Simulation summary

Calculations on a neutral tantalum-on-palladium antisite in Ta2Pd in Fmmm (calculated in a cell of 27 atoms) with HSE06 yield a density of states within about 0.4 eV of the Fermi level of 0.663 states/eV per atom.

Calculations on RhAsP in P21/c with TPSS yield an onset of strong absorption (10 per μm) of 1.123 eV, a reflectance at 589 nm of 48.97 %, a refractive index at 589 nm of 5.084, an extinction coefficient at 589 nm of 1.685, a refractive index at 193 nm of 1.594 and an extinction coefficient at 193 nm of 2.370.

Calculations on a (001)-oriented Ba3CaMg surface in Cmcm (slab thickness = 9.3 Å) with PBEsol yield a surface energy of 0.4 J/m2.

With r²SCAN, we obtain for a neutral palladium-on-indium antisite (site 2 of 2) in Mg12PdIn3 in P4/mmm (calculated in a cell of 32 atoms) a mean outward shift of the defect site's first shell of neighbours of -0.096 Å and a largest shift of a host atom of 0.168 Å.

Calculations on a (111)-oriented sodium surface in Im-3m (slab thickness = 4.8 Å) with HSE06 (remark: doubtful) yield a density of states within about 0.2 eV of the Fermi level of 0.499 states/eV per atom.

Calculations on an antimony atom occupying a bismuth lattice site in Bi2Se3O10 in C2/c (substitution level 1/4) with optB86b-vdW yield a calculated widest gap near the Fermi level of 3.581 eV and a calculated gap between filled and empty levels of 3.581 eV.

With PBEsol, we obtain for the (001) surface of LaPd4Sn2 in P42/mnm (6.3 Å film) a calculated band gap of 0.0 eV.

Calculations on a (101)-oriented EuZnSbF surface in P4/nmm (slab thickness = 7.7 Å) with PBEsol yield an electron affinity of 3.4 eV.

Calculations on a boron atom occupying a carbon lattice site in HgZnC4N4Se4 in I-4 (substitution level 1/8) with DD-r²SCANH yield a calculated gap between filled and empty levels of 2.358 eV, a net spin moment of the cell of 1 μB and a largest spin moment on one atom of 0.353 μB.

With PET-OMat-S+D3(BJ) (machine-learned potential), we obtain for RbNaMg2P2 in P4mm a bulk modulus of 27 GPa.

Calculations on a palladium atom occupying a platinum lattice site in PtTe5 in Cmmm (substitution level 1/6) with r²SCAN yield a density of states within about 0.4 eV of the Fermi level of 0.247 states/eV per atom.

Calculations on BaHfAs2 in C2/m with PBEsol yield an elastic Debye temperature of 258.7 K.

With PBEsol+DMFT, we obtain for a (001)-oriented CoGa2Al6 surface in Immm (slab thickness = 6.2 Å) a largest lasting moment of a d shell in the paramagnet of 0.066 μB, a largest instantaneous moment of a d shell of 1.297 μB and a mass enhancement of the quasiparticles of 1.057.

Calculations on ScCrAs2 in R-3m with r²SCAN yield a formation energy of -0.9 eV/atom.

With PBEsol, we obtain for La6Al2O in Fm-3m a density of states within about 0.4 eV of the Fermi level of 1.083 states/eV per atom.

Calculations on a neutral zirconium-on-platinum antisite in Zr2PtPdCu2In2 in P-4m2 (pure-element reservoirs, 32-atom supercell) with MS1 (remark: doubtful: it includes the strain energy of another functional's geometry) yield a formation energy of 3.4 eV.